{"formula": "Au1 Sn1", "sg": "P3m1", "xc": "DFT-PBE", "density of states within about 0.4 eV of the Fermi energy [states/eV per atom]": 0.406}
{"formula": "Ge3 Hf3 N8", "sg": "P-6", "xc": "DFT-PBEsol", "average electron effective mass [m_e]": 0.33}
{"formula": "zircon (ZrSiO4)", "case": "+1.5% biaxial strain in the (100) plane, other dimensions held", "xc": "PET-OMAD-S (machine-learned potential)", "E_strain [meV per atom]": 8.291, "⟨σ_∥⟩ (tension positive) [GPa]": 7.807}
{"formula": "Nb2 O6 Pb1 Sn1", "sg": "P4/mmm", "xc": "DFT-PBEsol", "atomic volume [Å3/atom]": 13}